Calculated properties

InSb, (10-10) film, about 12 Å thick, with As for the outermost Sb by rVV10 → electron affinity χ 4.42 eV
pyrite FeS2 (Pa-3), (001) surface, 5.3 Å film by DFT (PBE) (remark: doubtful) → electron affinity χ 4.00 eV
trigonal Al6As5P (P31m), (10-10)-oriented surface, thickness t = 6.0 Å by WC → electron affinity χ 4.39 eV
rhombohedral PbZnSe2 (R3m), freestanding sheet, 1 layer thick by DFT-LDA → electron affinity χ 4.78 eV
rutile HfO2 (P42/mnm), (001) surface, 4.8 Å film by DFT (PBE) → electron affinity χ 2.06 eV; vs measured: HfO2 (phase not stated): electron affinity 2.7 eV
rhombohedral InAlAsBi (R3m), (11-20)-oriented surface, thickness t = 20.1 Å by DFT (PBE) → electron affinity χ 4.36 eV
rhombohedral antimony triselenide, freestanding sheet, 3L by PBE+D3(BJ) → electron affinity χ 4.93 eV; vs measured: Sb2Se3 (Pnma): electron affinity 4.15 eV
zinc-blende gallium(III) phosphide, (110)-oriented surface, thickness t = 3.9 Å by rSCAN → electron affinity χ 3.78 eV; vs measured: electron affinity 3.45 eV (single crystal, (110) face, cleaved surface, approximate preliminary value, photoemission)